{"formula": "GdV2O4", "sg": "#141", "xc": "Boltzmann equation in r2SCAN", "remark": "without scattering by electrons or spins", "ratio of the best direction's lattice thermal conductivity to the worst's at 300 K by the Boltzmann equation in r2SCAN": 1.26, "lattice thermal conductivity in its worst direction at 300 K by the Boltzmann equation in r2SCAN [W/(m K)]": 5.99, "mean lattice thermal conductivity at 300 K by the Boltzmann equation in r2SCAN [W/(m K)]": 7.03}
{"formula": "alpha-Bi5O7I", "xc": "r2SCAN with the gap of HSE06, with independent particles", "film's extinction coefficient k at 365 nm": 0.00, "film's refractive index n at 365 nm": 2.65}
{"formula": "Rb2Te2", "sg": "#55", "xc": "HSE06", "computed band gap [eV]": 1.63}
{"formula": "monoclinic Cu2SiS3", "xc": "r2SCAN, static, by perturbation theory", "largest static d for like polarisations [pm/V]": 33.27, "powder-averaged static d [pm/V]": 21.02}